1. In2LuNi (space group Cmcm, #63), +1.2% isotropic strain within the (001) plane: r2SCAN volume 20 Å³ per atom
2. KO3Ru (space group P21/c, #14): PBEsol+DMFT computed band gap 0.0 eV
3. Ir3Nb4Rh (space group Pmmm, #47): HSE06 density of states within about 0.2 eV of the Fermi level 0.667 states/eV per atom
4. MoRh8Ta (space group Cmmm, #65): r2SCAN+SOC density of states within about 0.2 eV of the Fermi level 1.041 states/eV per atom
5. ordered Al0.6In0.4As0.4Sb0.6 (space group Cm, #8): B1WC computed smallest direct gap 1.262 eV
6. TaTiAl10 (space group R-3), -1.5% biaxial strain in the (11-20) plane, other dimensions held: EAM (force field) (remark: doubtful: it relaxed to a cell whose proportions differ from the given one's by over 8%) energy relative to the unstrained cell 3.425 meV/atom, mean in-plane stress, positive in tension -2.230 GPa
7. C11b AlCr2, +1% strain applied along the [100] axis: r2SCAN computed band gap 0.0 eV
8. BeCu2F4 (space group I-42m, #121): HSE06+BSE binding energy of the lowest direct exciton 0.867 eV
9. ordered CoGa0.8Al0.2 (space group P4/mmm, #123): r2SCAN (remark: doubtful: the average over energy may be far from the value at the Fermi level itself, and can even change the other way) density of states within about 0.2 eV of the Fermi level 0.551 states/eV per atom
10. Pt2FePd (space group Imm2): SevenNet-0 (machine-learned potential) energy of formation -0.1 eV per atom
11. Hf2Ir3Ru3Sc3Zr (space group Imm2, #44), -2.25% isotropic strain within the (010) plane: PBEsol density of states within about 0.4 eV of the Fermi level 0.320 states/eV per atom, energy relative to the unstrained cell 18.53 meV/atom, mean in-plane stress, positive in tension -8.407 GPa
12. B2O5Sr2 (space group Immm, #71): r2SCAN mean electron mass 0.57 electron masses